monoclinic AuSe (C2/m, monoclinic)
functional: r2SCAN
mean density of states in a window of roughly ±0.2 eV centred on E_F: 0.202 states/eV per atom
mean Fermi velocity ⟨v_F⟩: 5.631 10⁵ m/s

trigonal Si2CGe (P3m1, trigonal), neutral vacant Ge site, simulation box of 36 atoms
functional: LDA
mean density of states in a window of roughly ±0.4 eV centred on E_F: 0.171 states/eV per atom

rhombohedral In3Al2PAs4 (11-20) (R3m, rhombohedral), 8.4 Å thin film
functional: PBE
VBM depth below vacuum: 5.14 eV

orthorhombic AuSn2 (100) (Pbca, orthorhombic), 6.9 Å thin film
functional: LDA
workfunction: 4.26 eV

Al5As4Sb (I-4m2), (100) surface, 8.2 Å film
functional: r2SCAN
calculated bandgap energy: 1.01 eV

trigonal CoCuGa3 (11-20) (P3m1, trigonal), 8.2 Å thin film
functional: PBEsol
remark: doubtful: it includes the strain energy of another functional's geometry
specific surface energy: 1.37 J m-2

ZrTiO4 (I41/a)
functional: PET-MAD-S 1.6 (machine-learned potential)
V/N: 10.7 Å³/atom

orthorhombic Ta2NbN3 (Amm2, orthorhombic)
functional: MACE-MPA-0 (machine-learned potential)
compression modulus: 411 GPa

orthorhombic SnSiO4 (100) (Pmn2_1, orthorhombic), 8.9 Å thin film
functional: r2SCAN
specific surface energy: 1.40 J m-2

monoclinic Cs3AlO3 (P2_1/c, monoclinic), P on the O site (site 2 of 3), 1 out of 12
functional: HSE06@PBE
remark: doubtful
calculated maximum gap around the Fermi energy: 1.546 eV

TiNbGe4 (F222), (110) surface, 8.7 Å film
functional: PBE
specific surface energy: 1.69 J m-2

wurtzite AlAs (11-20), 6.0 Å thin film
functional: PBEsol
specific surface energy: 0.78 J m-2

cubic MoRuSi (110) (F-43m, cubic), 6.1 Å thin film
functional: PBEsol
specific surface energy: 2.70 J m-2

Co4Pd (Immm), (010) surface, 5.3 Å film
functional: PBE
magnetic moment: 1.53 Bohr magnetons per atom

AuMg (R-3m)
functional: LDA
mean density of states in a window of roughly ±0.4 eV centred on E_F: 0.279 states/eV per atom

SiC (R3m), under -1% of biaxial strain in the (111) plane
functional: PBE
length of lattice vector a: 3.065 angstrom
c: 7.601 angstrom